First-principles data

We ran DFT-PBEsol on a zinc-for-indium substitution (Zn_{In}) in delafossite AgInO2 (1 in every 7 substituted) (remark: doubtful: the moment doesn't fit the electron count, so bands are partly filled on this k-mesh) and found that its total spin magnetic moment of the cell is 0.791 Bohr magnetons and its largest local magnetic moment (spin contribution) is 0.058 Bohr magnetons.

We ran PBEsol+D3(BJ) on a lead-for-indium substitution (Pb_{In}) in InAl5Sb6 (indium aluminum antimonide) (P3m1, No. 156) (1 in every 4 substituted) (remark: doubtful: the moment doesn't fit the electron count, so bands are partly filled on this k-mesh) and found that its total spin magnetic moment of the cell is 0.558 Bohr magnetons and its largest local magnetic moment (spin contribution) is 0.059 Bohr magnetons.

We ran DFT-r2SCAN on a neutral silicon-site vacancy (V_{Si}) (site 1 of 5) in SnSi7Ge8 (Pmm2, No. 25) (periodic cell with 32 atoms) (remark: doubtful) and found that its total spin magnetic moment of the cell is 0.221 Bohr magnetons and its largest local magnetic moment (spin contribution) is 0.038 Bohr magnetons.

We ran SOGGA on a lutetium-for-tantalum substitution (Lu_{Ta}) in beta-TaNO (P21/c, No. 14) (x_Lu = 25%) (remark: doubtful) and found that its total spin magnetic moment of the cell is 0.394 Bohr magnetons and its largest local magnetic moment (spin contribution) is 0.114 Bohr magnetons.

We ran DFT-PBEsol on an antimony-for-copper substitution (Sb_{Cu}) in NaTl3Cu4Te2O12 (C2/m, No. 12) (1 in every 8 substituted) (remark: not the ground state) and found that its total spin magnetic moment of the cell is 6 Bohr magnetons and its largest local magnetic moment (spin contribution) is 0.541 Bohr magnetons.

When a chlorine-for-oxygen substitution (Cl_{O}) (site 3 of 3) in double perovskite Sr2YSbO6 (1 in every 24 substituted) is calculated with DFT-r2SCAN, the total spin magnetic moment of the cell is 1 Bohr magnetons and the largest local magnetic moment (spin contribution) is 0.168 Bohr magnetons.

When a tellurium-for-iodine substitution (Te_{I}) in a sheet of InPbClI2 (x_Te = 25%) is calculated with TASK (remark: doubtful), the total spin magnetic moment of the cell is 1 Bohr magnetons.

When Hg substituting for Ga (site 1 of 2) in SrGa4O7 (C2/c) (1 in 8) is calculated with PBEsol+U, the total spin magnetic moment of the cell is 1 Bohr magnetons and the largest local magnetic moment (spin contribution) is 0.187 Bohr magnetons.

We ran r²SCAN+rVV10 on CoSi31 (cobalt silicide) (R3, No. 146) (near configuration) (remark: doubtful: the moment doesn't fit the electron count, so bands are partly filled on this k-mesh) and found that its total spin magnetic moment of the cell is 2.231 Bohr magnetons and its largest local magnetic moment (spin contribution) is 1.634 Bohr magnetons.

When Pd substituting for Ni in Ni3In (P63/mmc) (1 in 18) is calculated with MS1 (remark: doubtful), the total spin magnetic moment of the cell is 7.783 Bohr magnetons.

We ran DFT (LDA) on an antimony-for-magnesium substitution (Sb_{Mg}) in Mg4P6N12S (I-43m, No. 217) (1 in every 8 substituted) and found that its total spin magnetic moment of the cell is 1 Bohr magnetons and its largest local magnetic moment (spin contribution) is 0.865 Bohr magnetons.

When a neutral Cd-on-K antisite (8-fold site) in K4CdCl6 (R-3c) (44-atom cell) is calculated with DFT-r2SCAN, the total spin magnetic moment of the cell is 1 Bohr magnetons and the largest local magnetic moment (spin contribution) is 0.480 Bohr magnetons.

When Br substituting for Se (next to 1 Mo and 2 Re) in a sheet of TaMoReSe6 (1 in 18) is calculated with DFT-PBEsol, the total spin magnetic moment of the cell is 1 Bohr magnetons and the largest local magnetic moment (spin contribution) is 0.309 Bohr magnetons.

We ran DFT-PBEsol on a neutral Ga vacancy in Sc3GaN4 (C2/m) (32-atom cell) (remark: doubtful) and found that its total spin magnetic moment of the cell is 0.330 Bohr magnetons and its largest local magnetic moment (spin contribution) is 0.058 Bohr magnetons.

When an yttrium-for-zirconium substitution (Y_{Zr}) in SrZrP2O8 (P-1, No. 2) (1 in every 4 substituted) is calculated with DFT-PBEsol, the total spin magnetic moment of the cell is 0.994 Bohr magnetons and the largest local magnetic moment (spin contribution) is 0.124 Bohr magnetons.

We ran DFT (LDA) on Zn substituting for Pb in pyrite-type PbO2 (Pa-3) (25% Zn) and found that its total spin magnetic moment of the cell is 2.016 Bohr magnetons and its largest local magnetic moment (spin contribution) is 0.355 Bohr magnetons.

We ran DFT-HSE06 on As substituting for Se (site 5 of 5) in Mg3Cd3Se5Te (P3m1) (1 in 20) (remark: doubtful) and found that its total spin magnetic moment of the cell is 1 Bohr magnetons.

When a gold-for-magnesium substitution (Au_{Mg}) in MgBeZn2O4 (magnesium beryllium zinc oxide) (I-42m, No. 121) (1 in every 4 substituted) is calculated with DFT (LDA) (remark: doubtful), the total spin magnetic moment of the cell is 0.000 Bohr magnetons and the largest local magnetic moment (spin contribution) is 0.000 Bohr magnetons.

We ran DFT (LDA) on a tantalum-for-strontium substitution (Ta_{Sr}) in tetragonal SrHfO3 (1 in every 8 substituted) and found that its total spin magnetic moment of the cell is 3 Bohr magnetons and its largest local magnetic moment (spin contribution) is 1.693 Bohr magnetons.

We ran MS1 on Zn substituting for Ag in SrAgVO4 (P21/m) (1 in 4) (remark: doubtful) and found that its total spin magnetic moment of the cell is 0.947 Bohr magnetons.

We ran DFT-r2SCAN on a neutral tellurium-site vacancy (V_{Te}) (3-fold site) in CsMnTe2 (cesium manganese telluride) (P-1, No. 2) (periodic cell with 32 atoms) (remark: doubtful: the moment doesn't fit the electron count, so bands are partly filled on this k-mesh) and found that its total spin magnetic moment of the cell is 1.349 Bohr magnetons and its largest local magnetic moment (spin contribution) is 4.383 Bohr magnetons.

We ran DFT-PBEsol on an iridium-for-silicon substitution (Ir_{Si}) in Si2CN4 (Aea2, No. 41) (1 in every 8 substituted) (remark: doubtful: it relaxed to a cell whose proportions differ from the given one's by over 8%) and found that its total spin magnetic moment of the cell is 1 Bohr magnetons and its largest local magnetic moment (spin contribution) is 0.352 Bohr magnetons.

When a silicon-for-germanium substitution (Si_{Ge}) in La2NiGeO6 (C2/m, No. 12) (1 in every 4 substituted) is calculated with r²SCAN+rVV10 (remark: not the ground state), the total spin magnetic moment of the cell is 8 Bohr magnetons and the largest local magnetic moment (spin contribution) is 1.678 Bohr magnetons.

We ran DFT-HSE06 on a neutral uranium-site vacancy (V_{U}) in USbTe (P4/nmm, No. 129) (periodic cell with 24 atoms) (remark: doubtful) and found that its total spin magnetic moment of the cell is 15.43 Bohr magnetons.

We ran SCAN+rVV10 on a neutral Br vacancy (6-fold site) in K4GaBr5 (I4) (30-atom cell) and found that its total spin magnetic moment of the cell is 1 Bohr magnetons and its largest local magnetic moment (spin contribution) is 0.168 Bohr magnetons.

We ran DFT-r2SCAN on a neutral copper antisite on the gallium site (Cu_{Ga}) in CuGaSi2O6 (R3, No. 146) (periodic cell with 40 atoms) and found that its total spin magnetic moment of the cell is 2 Bohr magnetons and its largest local magnetic moment (spin contribution) is 0.392 Bohr magnetons.

We ran PBEsol+SOC on Au substituting for Mg in Ca3MgO4 (Pmmm) (1 in 4) and found that its total spin magnetic moment of the cell is 0.987 Bohr magnetons, its largest local magnetic moment (spin contribution) is 0.438 Bohr magnetons and its maximum on-site orbital magnetic moment (absolute value) is 0.298 Bohr magnetons.

When a neutral Cu interstitial in LaBSiO5 (P31) (24-atom cell) is calculated with DFT-PBEsol, the total spin magnetic moment of the cell is 1 Bohr magnetons.

When a neutral selenium-site vacancy (V_{Se}) (next to 1 Al, 2 Cr and 1 Zn) in Zn2Cr3AlSe8 (zinc chromium aluminum selenide) (R-3m, No. 166) (periodic cell with 28 atoms) is calculated with DFT-r2SCAN, the total spin magnetic moment of the cell is 19.93 Bohr magnetons and the largest local magnetic moment (spin contribution) is 3.450 Bohr magnetons.

When a neutral potassium-site vacancy (V_{K}) (site 2 of 2) in K4Ag2SbBi (Amm2, No. 38) (periodic cell with 32 atoms) is calculated with DFT-r2SCAN (remark: doubtful: the moment doesn't fit the electron count, so bands are partly filled on this k-mesh), the total spin magnetic moment of the cell is 0.512 Bohr magnetons and the largest local magnetic moment (spin contribution) is 0.083 Bohr magnetons.

We ran mBJ on a lead-for-silver substitution (Pb_{Ag}) in alpha-AgGaO2 (R-3m, No. 166) (1 in every 7 substituted) and found that its total spin magnetic moment of the cell is 1 Bohr magnetons and its largest local magnetic moment (spin contribution) is 0.452 Bohr magnetons.

We ran AM05 on a bismuth-for-tellurium substitution (Bi_{Te}) (next to 3 Ba, 2 Ca and 1 Sr) in Ba2SrCaTe4 (barium strontium calcium telluride) (P2/m, No. 10) (1 in every 16 substituted) and found that its total spin magnetic moment of the cell is 0.996 Bohr magnetons and its largest local magnetic moment (spin contribution) is 0.297 Bohr magnetons.